{"compound": "Ni₂SiO₄ spinel", "system": "gold substitutional on nickel, 1 out of 16", "method": "DFT-PBEsol", "remark": "doubtful: the cell isn't fully relaxed", "net spin magnetic moment per cell [μ_B]": 29, "maximum spin magnetic moment on a single atom [μ_B]": 1.576}
{"compound": "half-Heusler TiPtGe", "system": "molybdenum substitutional on titanium, 1 out of 8", "method": "OFR2", "net spin magnetic moment per cell [μ_B]": 2, "maximum spin magnetic moment on a single atom [μ_B]": 1.263}
{"compound": "CuSnAsS₄", "space_group": "Imma", "system": "neutral copper antisite on the tin site, calculated in a cell of 28 atoms", "method": "DFT-r2SCAN", "remark": "doubtful: the moment doesn't fit the electron count, so bands are partly filled on this k-mesh", "net spin magnetic moment per cell [μ_B]": 1.638, "maximum spin magnetic moment on a single atom [μ_B]": 0.414}
{"compound": "NaCuZrS3", "space_group": "Cmcm", "system": "Co substituting for Cu, 1 in 6", "method": "r²SCAN+rVV10", "net spin magnetic moment per cell [μ_B]": 2, "maximum spin magnetic moment on a single atom [μ_B]": 1.817}
{"compound": "MgAl2O4", "space_group": "Cmcm", "system": "Mo substituting for Al, 1 in 12", "method": "DFT-r2SCAN", "net spin magnetic moment per cell [μ_B]": 3, "maximum spin magnetic moment on a single atom [μ_B]": 1.836}
{"compound": "24R-SiC", "system": "lithium substitutional on silicon (site 4 of 8), 3.12% Li doping", "method": "DFT-PBEsol", "net spin magnetic moment per cell [μ_B]": 1, "maximum spin magnetic moment on a single atom [μ_B]": 0.144}
{"compound": "BaFeO₆I", "space_group": "P312", "system": "neutral iodine self-interstitial, calculated in a cell of 27 atoms", "method": "DFT-PBEsol", "remark": "not the ground state", "net spin magnetic moment per cell [μ_B]": 14, "maximum spin magnetic moment on a single atom [μ_B]": 3.760}
{"compound": "In₂Ga₅P₇", "space_group": "Cm", "system": "hafnium substitutional on indium (site 2 of 2), 1 out of 4", "method": "WC", "remark": "doubtful", "net spin magnetic moment per cell [μ_B]": 0.374, "maximum spin magnetic moment on a single atom [μ_B]": 0.184}
{"compound": "Na₂LiTaS₄", "space_group": "P4̄2m", "system": "tungsten substitutional on tantalum, 1 out of 4", "method": "DFT-PBEsol", "net spin magnetic moment per cell [μ_B]": 1.002, "maximum spin magnetic moment on a single atom [μ_B]": 0.592}
{"compound": "Al₃B₃P₄As₂", "space_group": "P3m1", "system": "neutral missing boron atom (next to 4 P), calculated in a cell of 48 atoms", "method": "DFT-r2SCAN", "remark": "doubtful", "net spin magnetic moment per cell [μ_B]": 0.997}
{"compound": "InAl3P4", "space_group": "R3m", "system": "Cd substituting for In, 1 in 4", "method": "TM", "remark": "doubtful: the moment doesn't fit the electron count, so bands are partly filled on this k-mesh", "net spin magnetic moment per cell [μ_B]": 0.557, "maximum spin magnetic moment on a single atom [μ_B]": 0.073}
{"compound": "antifluorite Mg₂Ge", "system": "gallium substitutional on magnesium, 1 out of 32", "method": "MVS", "remark": "doubtful", "net spin magnetic moment per cell [μ_B]": 0.001, "maximum spin magnetic moment on a single atom [μ_B]": 0.000}
{"compound": "Na4AgI5", "space_group": "R-3m", "system": "neutral I vacancy (site 2 of 3), 30-atom cell", "method": "DFT-r2SCAN", "net spin magnetic moment per cell [μ_B]": 1, "maximum spin magnetic moment on a single atom [μ_B]": 0.033}
{"compound": "Pu₂O₂S", "space_group": "P3̄m1", "system": "phosphorus substitutional on sulfur, 1 out of 6", "method": "BEEF-vdW", "net spin magnetic moment per cell [μ_B]": 59, "maximum spin magnetic moment on a single atom [μ_B]": 4.964}
{"compound": "W₂Mo₃S₂Se₈", "system": "vanadium substitutional on molybdenum (site 3 of 3) in a sheet, 1 out of 6", "method": "SCAN+rVV10", "remark": "doubtful", "net spin magnetic moment per cell [μ_B]": 0.996}
{"compound": "chalcopyrite AgAlS2", "space_group": "I-42d", "system": "Rh substituting for Ag, 1 in 10", "method": "DFT-r2SCAN", "net spin magnetic moment per cell [μ_B]": 2, "maximum spin magnetic moment on a single atom [μ_B]": 1.382}
{"compound": "Mg3ZnSn2O8", "space_group": "Imm2", "system": "neutral Sn vacancy, 28-atom cell", "method": "DFT-PBEsol", "net spin magnetic moment per cell [μ_B]": 4, "maximum spin magnetic moment on a single atom [μ_B]": 0.701}
{"compound": "CoS2O6F2", "space_group": "P-3", "system": "neutral S interstitial, 33-atom cell", "method": "rVV10", "net spin magnetic moment per cell [μ_B]": 9, "maximum spin magnetic moment on a single atom [μ_B]": 2.589}
{"compound": "LiH₃O₂", "space_group": "C2/m", "system": "neutral missing hydrogen atom (site 1 of 2), calculated in a cell of 48 atoms", "method": "DFT (LDA)", "net spin magnetic moment per cell [μ_B]": 1, "maximum spin magnetic moment on a single atom [μ_B]": 0.224}
{"compound": "YCuF₆", "space_group": "R3̄", "system": "neutral missing fluorine atom, calculated in a cell of 32 atoms", "method": "PBEsol+U", "net spin magnetic moment per cell [μ_B]": 7, "maximum spin magnetic moment on a single atom [μ_B]": 1.145}
{"compound": "In₅GaP₅Sb", "space_group": "Pmm2", "system": "neutral missing phosphorus atom (site 4 of 5), calculated in a cell of 24 atoms", "method": "DFT-HSE06", "remark": "doubtful", "net spin magnetic moment per cell [μ_B]": 0.250, "maximum spin magnetic moment on a single atom [μ_B]": 0.040}
{"compound": "CaZrFe₄Si₄", "space_group": "P4/mmm", "system": "germanium substitutional on silicon (5-fold site), 1 out of 16", "method": "DFT-HSE06", "remark": "doubtful", "net spin magnetic moment per cell [μ_B]": 17.76}
{"compound": "In₂MnTeO₈", "space_group": "Cmmm", "system": "thallium substitutional on indium, 25% Tl doping", "method": "DFT-PBEsol", "net spin magnetic moment per cell [μ_B]": 6, "maximum spin magnetic moment on a single atom [μ_B]": 2.506}
{"compound": "Zn₂SiO₅", "space_group": "Imm2", "system": "gallium substitutional on silicon, 1 out of 4", "method": "DFT-r2SCAN", "net spin magnetic moment per cell [μ_B]": 1, "maximum spin magnetic moment on a single atom [μ_B]": 0.195}
{"compound": "MnGe₂Cl₆", "space_group": "C2/m", "system": "neutral hydrogen at an interstitial site, calculated in a cell of 27 atoms", "method": "DFT (LDA)", "net spin magnetic moment per cell [μ_B]": 14, "maximum spin magnetic moment on a single atom [μ_B]": 4.528}
{"compound": "MgSc2MoO6", "space_group": "R3", "system": "neutral Sc interstitial, 40-atom cell", "method": "TM", "net spin magnetic moment per cell [μ_B]": 9.001, "maximum spin magnetic moment on a single atom [μ_B]": 2.085}
{"compound": "Ba2LaRuO6", "space_group": "P-1", "system": "F substituting for O (site 3 of 3), 1 in 24", "method": "r²SCAN+D3(BJ)-ATM", "remark": "not the ground state", "net spin magnetic moment per cell [μ_B]": 11, "maximum spin magnetic moment on a single atom [μ_B]": 1.724}
{"compound": "InGa₃TeSe₃", "space_group": "P3m1", "system": "antimony substitutional on selenium (site 2 of 3), 1 out of 12", "method": "HSE06+D3(BJ)", "remark": "doubtful", "net spin magnetic moment per cell [μ_B]": 0.500, "maximum spin magnetic moment on a single atom [μ_B]": 0.171}
{"compound": "scheelite-type ScVO₄", "space_group": "I4₁/a", "system": "tellurium substitutional on vanadium, 1 out of 4", "method": "DFT-PBEsol", "net spin magnetic moment per cell [μ_B]": 1, "maximum spin magnetic moment on a single atom [μ_B]": 0.289}
{"compound": "MgNbOsGa", "space_group": "F-43m", "system": "Sc substituting for Mg, 1 in 8", "method": "DFT (LDA)", "remark": "doubtful", "net spin magnetic moment per cell [μ_B]": 0.213, "maximum spin magnetic moment on a single atom [μ_B]": 0.054}
{"compound": "AgMnSe₂", "space_group": "P3̄m1", "system": "neutral manganese antisite on the silver site, calculated in a cell of 36 atoms", "method": "HSEsol", "net spin magnetic moment per cell [μ_B]": 42, "maximum spin magnetic moment on a single atom [μ_B]": 4.655}
{"compound": "InAl₅As₃Sb₃", "space_group": "P3m1", "system": "lead substitutional on indium, 1 out of 4", "method": "DFT-HSE06", "remark": "doubtful", "net spin magnetic moment per cell [μ_B]": 0.000, "maximum spin magnetic moment on a single atom [μ_B]": 0.000}